At the DD-PBE0 on HSE06 geometries level, a B-for-Al substitution paired with a Ca-for-Al substitution in AlN (charge 0, spin 1/2, about Cs symmetry, nucleus: Ca with 4 N at 2.19 to 2.26 Å, part of the defect, 3.0 Å from the atom with the most spin) shows an eQV_zz/h for ⁴³Ca of -1.81 MHz and an atomic spin population (Voronoi partitioning) of 0.001 electrons.

At the DD-PBE0 on HSE06 geometries level, a Ca-for-Hf substitution paired with H at an interstitial site in monoclinic HfO2 in P21/c (charge 0, spin 1/2, about C1 symmetry, nucleus: Ca with 1 H at 2.18 Å and 7 O at 2.21 to 2.48 Å, part of the defect, 2.48 Å from the atom with the most spin) (remark: this charge is never the stable one; the sign means little, as η is near 1) shows an eQV_zz/h for ⁴³Ca of -1.55 MHz.

According to DFT-HSE06, a Ca-for-Ga substitution paired with a Sn-for-Ga substitution in monoclinic Ga2O3 (charge +1, spin 1/2, on the Ga site with 6 O at a mean 2.00 Å and the Ga site with 6 O at a mean 2.00 Å, about C1 symmetry, nucleus: Ca with 6 O at 2.12 to 2.32 Å, part of the defect, 2.3 Å from the atom with the most spin) has an eQV_zz/h for ⁴³Ca of -4.13 MHz, an asymmetry parameter of the electric-field-gradient (EFG) tensor of 0.25, an atomic spin population (Voronoi partitioning) of -0.001 electrons, an atomic s spin population ρs (PAW sphere) of -0.001 electrons and a d-orbital spin population in the atom's PAW sphere of -0.001 electrons.

According to DD-PBE0 on HSE06 geometries, a Ca-for-Al substitution paired with H at an interstitial site in alpha-Al2O3 in R-3c (charge +2, spin 1, about C1 symmetry, nucleus: Ca with 6 O at 2.08 to 2.42 Å, part of the defect, 4.11 Å from the atom with the most spin) has an eQV_zz/h for ⁴³Ca of 4.96 MHz and an atomic spin population (Voronoi partitioning) of 0.027 electrons.

According to PBEsol on HSE06 geometries, Ca on Zr's site next to Si on Zr's site in monoclinic ZrO2 in P21/c (charge -1, spin 1/2, about C1 symmetry, nucleus: Ca with 7 O at 2.19 to 2.61 Å, part of the defect, 4.69 Å from the atom with the most spin) (remark: this charge is never the stable one) has an eQV_zz/h for ⁴³Ca of -5.04 MHz and an atomic spin population (Voronoi partitioning) of 0.007 electrons.

According to PBEsol on HSE06 geometries, a Ca-for-Y substitution paired with a Hf-for-Y substitution in cubic Y2O3 (charge -1, spin 1/2, on the Y site with 6 O at a mean 2.28 Å and the Y site with 6 O at a mean 2.28 Å, about C1 symmetry, nucleus: Ca with 6 O at 2.35 to 2.46 Å, part of the defect, 5.4 Å from the atom with the most spin) has an eQV_zz/h for ⁴³Ca of -4.00 MHz and an atomic spin population (Voronoi partitioning) of 0.001 electrons.